Simulation summary

Formula	Space group	Case	Functional	Remark	Ionization potential [eV]	measured
silicon phosphide	R-3m, No. 166	2D form, thickness of 3 layers	rVV10	-	5.3	-
Pb2CdS2Se(010) slab	P1, No. 1	d_slab = 4.2 Å	r²SCAN+rVV10	-	5.3	-
CdZnSSe	Pm	(010) surface, 10.1 Å film	DFT-PBEsol	-	5.8	-
brookite (titania)	-	(010) facet, d_slab = 4.6 Å	DFT-r2SCAN	-	8.4	TiO2 (anatase, I41/amd): ionisation energy 7.3 eV (valence band maximum relative to vacuum)
manganese disulfide	P-3m1, No. 164	2D form, thickness of 3 layers	r²SCAN+rVV10	-	6.0	-
zinc metasilicate ilmenite(11-20) slab	-	d_slab = 7.1 Å	r²SCAN+D3(BJ)-ATM	-	7.3	-
CsCeS2(11-20) slab	R-3m, No. 166	d_slab = 4.2 Å	DFT-PBEsol	-	2.4	-
MgCdZn2Te4(11-20) slab	R3m, No. 160	d_slab = 11.0 Å	DFT-PBEsol	-	5.3	-
InSbSSe2	-	2D form	DFT (LDA)	doubtful	5.6	-
In2Ga3AsSb4(010) slab	Imm2, No. 44	d_slab = 4.4 Å	DFT (LDA)	-	4.8	-
MgAl2Se4	-	2D form	DFT (LDA)	-	5.1	-
Ba2NbN3	C2/c	(001) surface, 19.7 Å film	DFT-PBEsol	-	3.7	-
Hg3ZnTe4	R3m	(11-20) surface, 9.1 Å film	DFT-PBEsol	-	5.0	-
CaBi2S4	R-3m, No. 166	2D form, 1L	HSE06+D3	-	7.0	-
BiIn2SbTe6	Pm, No. 6	2D form, thickness of 2 layers	EV93	doubtful	4.3	-
Ba2AuP	R3m	(11-20) surface, 9.1 Å film	DFT (LDA)	-	3.0	-
GeSbSe	C2/m, No. 12	2D form, thickness of 2 layers	HSE06+D3	-	5.0	-
strontium nitride hydride(11-20) slab	R-3m, No. 166	d_slab = 13.2 Å	r²SCAN+rVV10	-	2.5	-
RbScS2(11-20) slab	R-3m, No. 166	d_slab = 7.6 Å	r²SCAN+D3(BJ)-ATM	-	4.7	-
LaBiO4(001) slab	C2/c, No. 15	d_slab = 8.3 Å	DFT (LDA)	-	6.0	-
Hf3TiS8	R-3m, No. 166	2D form, thickness of 3 layers	HSEsol+SOC	-	6.7	-
GaAl3P2Sb2(010) slab	Cm, No. 8	d_slab = 4.1 Å	HISS	-	6.1	-
RbTlI2(10-10) slab	R-3m, No. 166	d_slab = 8.7 Å	DFT-HSE06	-	5.6	-
CuCd2InSe4(010) slab	Cm, No. 8	d_slab = 10.5 Å	DFT-PBEsol	-	4.9	-
Ge3Si(110) slab	I-42d, No. 122	7.9 Å thick hydrogen-passivated film	DFT-r2SCAN	-	4.6	-
RbH2OF	Pnma	(010) surface, 8.3 Å film	DFT-HSE06	-	7.7	-
Zn2GaNO2(100) slab	Cmc21, No. 36	d_slab = 9.6 Å	DFT-HSE06	-	6.3	-
ScVO3(001) slab	Pnma, No. 62	d_slab = 5.0 Å	r²SCAN+rVV10	-	4.1	-
In2Ga3P5	I-4m2	(100) surface, 5.9 Å film	DFT-r2SCAN	-	5.4	-
HgZnS2	-	slab cut parallel to the (11-20) plane, roughly 8 angstroms thick, using the ordered phase's crystallographic axes, outermost sulfur atoms replaced by tellurium	DFT-r2SCAN	-	5.6	-
GaAlB2P4(010) slab	Cm, No. 8	d_slab = 5.2 Å	DFT-r2SCAN	-	5.6	-
CsBi2F7(100) slab	Cmmm, No. 65	d_slab = 3.6 Å	DFT-r2SCAN	-	7.1	-